orthorhombic ScZr2Bi (space group Cmcm) / r2SCAN+rVV10 / energy of formation: -0.47 eV/atom
β-Ga2O3 (space group C2/m), interstitial F / r2SCAN, against HSE06's band edges / defect's donor level, below the conduction-band bottom: 2.38 eV / defect's acceptor level, above the valence-band top: 1.80 eV / defect's deepest level, from the nearer band edge: 1.80 eV
Ti3Sn5S12 (space group Pm) / r2SCAN+rVV10 / bulk modulus: 35 GPa
hexagonal Ta2GeC (space group P63/mmc) / r2SCAN meta-GGA / energy of formation: -0.54 eV/atom